Calculated properties

Q: What does optB88-vdW give for N2TaW (Pc, monoclinic) (remark: doubtful: it includes the strain energy of another functional's geometry)?
A: The mixing energy relative to WN and TaN in the I41md structure is -4.026 meV/atom.

Q: What does GAM give for AuIrTi(100) (C2/m, monoclinic) (8.7 Å slab) (remark: doubtful: it includes the strain energy of another functional's geometry)?
A: The γ_surf is 1.66 J/m².

Q: What does GGA-PBEsol give for AlCu2Se4Zn (I-42m, tetragonal)?
A: The average DOS within approximately ±0.4 eV of the Fermi level is 0.480 states/eV per atom.

Q: What does r²SCAN give for Ca substituting for Y in YRuCu (C2/m) (1 in 12)?
A: The average DOS within approximately ±0.4 eV of the Fermi level is 0.599 states/eV per atom.

Task: estimate the TASK result for N substituting for C (site 2 of 2) in Ti4C3Sb (P63/mmc) (16.7% N).
Answer: average DOS within approximately ±0.4 eV of the Fermi level 0.427 states/eV per atom

Task: estimate the HSE result for Ar_i^0 in SZr3 (P1, triclinic) (S-rich limit, 32-atom supercell) (remark: doubtful: it includes the strain energy of another functional's geometry).
Answer: ΔE_f 6.67 eV

Q: What does GGA-PBEsol give for LiSe2TlZn(010) (C2/m, monoclinic) (8.3 Å slab)?
A: The ionization potential is 5.00 eV.

Q: What does LDA give for Pb_Ga (next to 4 As) in AlAsGaSb (R3m, rhombohedral) (1 of 8 replaced) (remark: doubtful: it includes the strain energy of another functional's geometry)?
A: The substitutional energy is 1.18 eV.

Q: What does rVV10 give for a neutral Se-on-S antisite (site 2 of 2) in In3Se2S (P3m1) (36-atom cell, from the pure elements)?
A: The ΔE_f is 0.24 eV.

Task: estimate the LDA result for Cr2MoW3(110) (P4/mmm, tetragonal) (6.5 Å slab).
Answer: average DOS within approximately ±0.2 eV of the Fermi level 1.009 states/eV per atom

Task: estimate the r²SCAN+rVV10 result for Cd_Ag in AgLaY4 (P4/mmm, tetragonal) (1 of 4 replaced).
Answer: substitutional energy -0.17 eV

Q: What does HSE give for Hf2O8SiSn (Imm2, orthorhombic)?
A: The CBM effective mass is 0.42 m0.